We ran DFT (r2SCAN) on the (100) surface of TiNiSb (titanium nickel antimonide) in F-43m, no. 216 and found that its work function Φ is 4.01 eV.
We ran DFT (r2SCAN) on the (20-1) surface of Cr2TiS4 (chromium titanium sulfide) in C2/m, no. 12 and found that its work function Φ is 4.66 eV.
When the (110) surface of FeIr3 intermetallic in Pm-3m, no. 221 is calculated with DFT (r2SCAN), the work function Φ is 4.84 eV.
We ran DFT (r2SCAN) on the (10-10) surface of Fe2Si (iron silicide) in P-3m1, no. 164 and found that its work function Φ is 4.55 eV.
When the (221) surface of Hf2NbAl intermetallic in Cmcm, no. 63 is calculated with DFT (r2SCAN), the work function Φ is 4.22 eV.
We ran DFT (r2SCAN) on the (012) surface of Hf2CoAs (hafnium cobalt arsenide) in P2_1/m, no. 11 and found that its work function Φ is 3.93 eV.
We ran DFT (r2SCAN) on the (031) surface of HfVW intermetallic in Imma, no. 74 and found that its work function Φ is 3.63 eV.
When the (113) surface of HfCuSiAs in P4/nmm is calculated with DFT (r2SCAN), the work function Φ is 4.49 eV.